Computed values

- monoclinic NaTiSe4 [P21/c], (010) plane strained biaxially by +1%: DSH calculated bandgap energy 2.03 eV
- monoclinic ZrMoWO8 [Cm]: evGW@r2SCAN calculated bandgap energy 5.50 eV
- monoclinic TiSSe [C2], ordered variant in C2: DFT-HSE06 calculated bandgap energy 1.94 eV
- tetragonal La5AgS8 [I-4], (100) plane strained biaxially by +1.6%: r2SCAN0 calculated bandgap energy 3.37 eV
- tetragonal Hf5RhIr4 [P4/mmm]: DFT-PBEsol calculated bandgap energy 0.00 eV
- orthorhombic ordered Sn0.5Ge0.5O2 [Cmmm]: evGW0@PBEsol calculated bandgap energy 3.13 eV
- tetragonal Mn2Ga5 [P4/mbm], (001) plane strained biaxially by -1.5%: DFT-PBEsol calculated bandgap energy 0.00 eV
- triclinic NS2 [P-1], pressure: 4.5 GPa: DFT-r2SCAN calculated bandgap energy 1.20 eV